{"compound": "isolated neutral Be–Cu atom pair", "system": "in the lowest electronic state located", "method": "scalar-relativistic r2SCAN", "energy of the next electron configuration found above the lowest at 0.125 Å separation [eV]": 0.95, "energy of the next electron configuration found above the lowest at 0.15 Å separation [eV]": 0.77, "energy of the next electron configuration found above the lowest at 0.2 Å separation [eV]": 0.39, "energy of the next electron configuration found above the lowest at 0.25 Å separation [eV]": 0.22, "energy of the next electron configuration found above the lowest at 0.3 Å separation [eV]": 0.22, "energy of the next electron configuration found above the lowest at 0.35 Å separation [eV]": 0.28}
{"compound": "InGaZnO4 (amorphous, low density, 5.53 g/cm³)", "system": "In atom (bonded to 6 O; 2.64 Å from the defect) at an O vacancy holding two H (charge +2; as one H on metal and a hydroxyl; the missing O was bonded to 2 In, 1 Ga and 1 Zn; nearest metals Ga at 1.7 Å, Zn at 2.0 Å, In at 2.6 Å, In at 2.9 Å and Ga at 3.1 Å)", "method": "r2SCAN", "remark": "not checked against measurements; a learned potential made the glass; without the cell's charged background, about 0.2 eV higher per unit of positive charge; with the core hole its sign may differ", "In 1s BE shift (initial state only) vs. mean In BE of the defect-free film [eV]": 0.26, "change in the atom's initial-state In 1s binding energy on introducing the defect [eV]": 0.12}
{"compound": "OH-terminated amorphous SiO2 (4.1 OH/nm²)", "system": "reaction O-H* + SiH3(NSi2H6) → O-SiH2(NSi2H6)* + H2 (first ligand exchange), 1.45 nm² supercell", "method": "rev-vdW-DF2//r2SCAN+rVV10", "remark": "r2SCAN+rVV10 missed its lab check on barriers; one patch of a glass that a learned potential made", "activation energy with respect to the adsorbed reactant [eV]": 1.45, "relative energy of the transition state (zero = separated reactants) [eV]": 0.78, "reverse activation barrier measured from the adsorbed final state [eV]": 2.13, "max(Ej − Ei) over all states i and later states j of the reaction path, including the desorbed state [eV]": 1.45}
{"compound": "silicon (space group Fd-3m) with a substitutional carbon concentration of 1.5×10²¹ atoms/cm³ (3.12 at.%)", "system": "periodically repeated neutral dopants, lattice constants fixed at the undoped r2SCAN values, no SOC", "method": "LAK on r2SCAN geometries", "remark": "not checked against measurements", "impurity scattering potential for electrons (rms matrix element times cell volume) at q = 1.15 Å⁻¹ and 0.13 eV from the conduction band edge [eV Å³]": 21}
{"compound": "fluorine interstitial (F_i) in amorphous In2O3", "system": "fluoride site in the -1 state, F bound to 2 In (2.21, 2.34 Å), EF at the CB edge, ref. ½F2", "method": "DD-PBE0", "remark": "a learned potential made the glass; not checked against measurements; one site in one model", "E^f (q = -1) [eV]": -2.88}
{"compound": "clean (111) surface of copper", "system": "one impact of a neutral 5 eV H atom, perpendicular incidence, nominal impact point 0.1 Å from the topmost Cu, incidence axis 0.10 Å from Cu in the top layer and 1.36 Å from Cu 2.1 Å below that layer, Ts = 0 K", "method": "r2SCAN molecular dynamics", "remark": "not checked against measurements; one trajectory, not a mean; leaves out the loss to the electrons, which may be larger", "angle between the outgoing direction of the reflected H and the surface normal [deg]": 17, "angular deflection of the scattered hydrogen from its initial direction [deg]": 163}
{"compound": "glassy Si2N2O", "system": "reaction Si-O + NH3 → Si-NH2 + H-O of one molecule with one Si-O bond, attack at Si bearing 2 O and 2 N, leaving O attached to 2 Si with a bond angle of 89°, at one 1.67 Å bond selected for a low-energy product", "method": "rev-vdW-DF2 on r2SCAN+rVV10 geometries", "remark": "not checked against measurements; a learned potential made the glass", "ΔE(free molecule + empty glass → pre-reaction complex) [eV]": 0.58}
{"compound": "gas-phase dissociative electron attachment e⁻ + AlMe2(OCH2CF3) → AlMe2 + OCH2CF3⁻", "method": "ωB97M-V//ωB97X-D3(BJ)", "remark": "not checked against measurements", "thermochemical threshold at 0 K [eV]": 2.80}